Calculated properties

SiC [F-43m, #216], in compression along [110], other stresses relaxed by DFT (PBEsol) (remark: not checked against measurements; in r2SCAN an instability sets in before the peak) → ideal compressive strength (first peak of the true stress) 118.7 GPa, engineering compressive strain at the peak stress 20 %